DFT results

* CdSbTe2Cl [C2/m]: MACE-MPA-0 (machine-learned potential) ΔHf -0.46 eV atom⁻¹